formula	symmetry	theory	average volume per atom [Å³ per atom]
LaCoIn5	P4/mmm	SCAN+rVV10	23